C6H6IP [P21/m] by HSE06+D3 -> mean distance from the P site to its 2 nearest neighbours 1.719 Å
C10H4P2S2 [P21/c] by r²SCAN+D3(BJ) -> mean distance from the P site to its 2 nearest neighbours 1.798 Å